As1 Cs2 Se2 in P2₁/c, No. 14 | r2SCAN+rVV10 | incompressibility: 14 GPa
Be1 C1 N1 Re1 in P6₃mc, No. 186 | r2SCAN | formation energy per atom: -0.08 eV per atom
Mg23ZnSb4As4N8 in Pmm2 | HSE06 with spin-orbit coupling where it matters, at 300 K | HSE06 density-of-states hole mass m_dh: 0.34 m0
As3 Ca2 Mn2 Na1 O12 in I4₁/acd, No. 142 | r2SCAN+U (remark: the magnetic order is undecided) | total magnetic moment per atom: 0.00 μB/atom
Sc7Sn2N6 in P63/mmc | r2SCAN+rVV10 | volumetric mass density: 5.13 g/cm^3 | formation energy with respect to competing phases: 38 meV/atom | cohesive energy: 6.22 eV per atom | D(E_F): 0.25 per eV per atom
Fe2VAl in Fm-3m | r2SCAN | volume: 11.3 Å³/atom
Ga2 K1 O8 Sb1 Ti1 in P4₂/m, No. 84 | r2SCAN | volumetric mass density: 5.15 g/cm^3 | formation energy with respect to competing phases: 26 meV/atom | cohesive energy: 5.04 eV per atom
As1 Mo8 Si15 in P4mm, No. 99 | LDA | modulus of elasticity in shear: 182 GPa | Young's modulus: 429 GPa